Calculated properties

rutile TiO2 codoped with 1 Al_Ti and 1 F_O per 8 f.u., lowest arrangement found, (110) film at 0% biaxial strain, space group Cm; GGA-PBEsol (remark: not checked against measurements); strain energy referenced to the fully relaxed, stress-free cell: 0.0 meV per formula unit; mean in-plane stress (positive for tension): 0.0 GPa
BN (F-43m), C on N's site next to a vacancy of N, in its lowest form at each charge; HSE06 (remark: not checked against measurements); (0/+) level relative to the valence band maximum: 1.34 eV; pressure dependence of the (+1/0) level above EV, d(ET − EV)/dP: -18 meV/GPa; ∂(E_CBM − ε(+1/0))/∂P: 21 meV/GPa
hydrogen interstitial (H_i) in a-In-Ga-Zn-O with In:Ga:Zn = 1:3:2, mean over sites, Fermi level at the conduction band minimum, against ½H2; HSE06 (relaxed in HSE06) (remark: a learned potential made the glass; not checked against measurements); formation energy of the defect in the +1 charge state: -0.28 eV; formation energy of the defect with charge -1 (non-hydride configurations excluded at charge -1): 0.85 eV
amorphous In-Zn oxide (In:Zn = 1:3), O atom (bonded to 4 Zn; 3.33 Å from the defect) at an O vacancy (charge 0; the missing O was bonded to 1 In and 3 Zn; nearest metals Zn at 1.4 Å, Zn at 1.8 Å, In at 2.0 Å, Zn at 2.5 Å and Zn at 3.1 Å); LAK on r²SCAN geometries (remark: such values missed their lab check; a learned potential made the glass; the structure isn't a minimum in HSE06); ¹⁷O QCC (C_Q): -2.25 MHz
amorphous InGaZnO4 quenched at 270 K/ps, O atom (bonded to 3 Ga; 2.22 Å from the defect) at an O vacancy holding one H (charge -1; as H on metal; the missing O was bonded to 2 In and 2 Ga; nearest metals Ga at 1.8 Å, Ga at 2.3 Å, In at 2.5 Å, Zn at 3.4 Å and In at 3.5 Å); r²SCAN (remark: such values missed their lab check; a learned potential made the glass; the structure isn't a minimum in HSE06; it may ionize in a larger cell; metals trap two of the electrons, and in HSE06 such forms are almost never as stable as charge +1; includes a lasting rearrangement of the glass); ¹⁷O QCC (C_Q): 5.15 MHz; η (EFG): 0.70
the gas-phase dissociative ionization e⁻ + MoBr(CO)2 → Mo(CO)2⁺ + Br + 2 e⁻; ωB97M-V//ωB97X-D3(BJ) (remark: not checked against measurements; a ground state's spin is unsure); thermochemical onset at 0 K: 10.43 eV
H-transfer step from adsorbed CCHCH2CHCCH2CH2CHO to the Ir(111) surface, CCHCH2CHCCH2CH2CHO* → CCHCH2CHCCH2CH2CO* + H*; rev-vdW-DF2 (remark: not checked against measurements); reaction energy for separately adsorbed reactants and products: -0.78 eV
gas-phase silylation Mo(CH2CHCH2)Cp(CO)2 + SiH4 → Mo(SiH3)Cp(CO)2 + CH3CHCH2; r²SCAN-D4//ωB97X-D3(BJ) (remark: not checked against measurements; part of the path wasn't followed, so the barrier may be higher); activation enthalpy at 298 K relative to the separated reactants on the singlet surface: 106.7 kJ/mol
Ti2AlC (P63/mmc), neutral Ti vacancy, reconstructed, with one Al atom moved from its own site to a site of Ti, removed Ti referred to the pure element; RPBE on rescaled r²SCAN geometries (remark: not checked against measurements); formation energy: 4.2 eV
a Si dangling bond (backed by two Ge and one Si) near the interface of HfO2/SiO2 on Si0.75Ge0.25(001) strained to Si, 0.6 Å into the Si0.75Ge0.25 from interface 4, the lower (001) face of Si0.75Ge0.25 against SiO2, total charge 0, reaction: Si• + H2 → Si-H + H; LC-ωPBE (remark: one path at one site in one model; the released atom ends up bonded, not free; an end point may not be fully relaxed; the same calculation in HSE06 missed its lab check); energy change from the isolated neutral dangling bond and gaseous H2 to the initial state: 0.30 eV; ΔE(∞), reactants and products each at infinite separation: 1.06 eV
a-SiO2 with 4.1 OH/nm², reaction O-H* + O-Ru(EtCp)* → (O)2Ru* + EtCpH (later ligand exchange; following O-H* + Ru(EtCp)(dmpd) → O-Ru(EtCp)* + Hdmpd; the grafted Ru is bonded to one O and one OH of the surface; dmpd = 2,4-dimethylpentadienyl), 1.45 nm² cell; r²SCAN+rVV10 (remark: one patch of a glass that a learned potential made); R(H-C) in the transition-state geometry, new bond: 2.09 Å; R(Ru-O) in the transition-state geometry, new bond: 2.12 Å; d(O–H) at the TS (bond cleaved): 1.44 Å; length of the shortest of 5 scissile Ru–C bonds in the TS geometry: 2.11 Å; TS bond length r(Ru–C), longest of 5 bonds broken in the reaction: 2.18 Å; minimum possible magnitude of the imaginary frequency at the saddle point: 764 cm⁻¹
Ru (0001), bare, (cyclopentadienyl)tris(dimethylamido)hafnium adsorbed on a full inhibitor layer of butylphosphonic acid (bound by BuPO3H2 → PC4H10O3* + ½ H2; 5.7 per nm²), less one molecule per cell,, 1.57 nm² cell; transition-state theory on optB88-vdW//r²SCAN+rVV10 (remark: not checked against measurements; the reference layer relaxed to a lower form; with estimated vibrations); log10 of the rate coefficient for molecular desorption in s⁻¹ at 150 °C: 10.2; log10 of the rate coefficient for molecular desorption in s⁻¹ at 250 °C: 11.9; log10 of the rate coefficient for molecular desorption in s⁻¹ at 350 °C: 13.1
aqueous reaction Si(NH2)2(OH)-NHSiH3 + F⁻ (Si–N cleavage, SiN_x cluster model), 3 further explicit waters, etchant at 1 mol/L, associative path; LC-ωPBE-D3(BJ)/SMD//B3LYP-D4 (remark: this method missed its lab check; the change with temperature is unreliable; ωB97M-V's Si-N barriers are far below those from measured etch rates); log10 of the Eyring rate constant per bond (s⁻¹) at 80 °C and 1 M etchant: -0.2
CoSi (P213), free-standing 0.66 nm thick (100) film, 12 atomic layers, both faces Co/Si-terminated and cut 0.87 Å above the next Co/Si layer, with 5.2 N atoms/nm² adsorbed in an ordered layer on the top face, 300 K, current along the more conductive in-plane <100> axis, by projection on atomic spheres; r²SCAN (remark: magnetic here, unlike the bulk, perhaps spuriously; functionals differ widely on its moments); G_ads/G_total (ballistic, adsorbed N): 3.2 %; proportion of the total ballistic conductance G_bal in atomic plane 1 from the top (a plane of cobalt): 11.1 %; proportion of the total ballistic conductance G_bal in atomic plane 2 from the top (a plane of silicon): 2.3 %; proportion of the total ballistic conductance G_bal in atomic plane 3 from the top (a plane of silicon): 1.3 %; proportion of the total ballistic conductance G_bal in atomic plane 4 from the top (a plane of cobalt): 15.0 %; proportion of the total ballistic conductance G_bal in atomic plane 5 from the top (a plane of cobalt): 9.4 %
the gas-phase dissociation GeFBr2 → GeFBr + Br; r²SCAN-D4//ωB97X-D3(BJ) (remark: not checked against measurements); 0 K bond dissociation energy: 1.56 eV
Al substituting for Si at the coincidence interface of tetragonal WSi2(110) with Ti-terminated TiN(111), one solute atom per 0.71 nm², matched at 4:9 surface cells, rotated by 0.2°, TiN strained by 1.2% and 0.4%; GGA-PBEsol (remark: the same calculation in r2SCAN missed its lab check; an idealized interface, with no sites tried inside the TiN; the conductor would break within itself first); Rice-Wang strengthening energy per solute atom (positive = strengthening, negative = embrittling), solute remaining on the TiN surface: 1.45 eV